DFT results

Tl$_{2}$LiAgIBrCl$_{2}$ (space group Pmm2)
functional: DFT-HSE06
remark: doubtful: the cell and its end members may not have kept one structure
energy of mixing ΔE$_{mix}$ (reference states: Tl$_{2}$LiAgBr$_{2}$Cl$_{2}$ and Tl$_{2}$LiAgI$_{2}$Cl$_{2}$, both in space group Pmm2): -3.242 meV per atom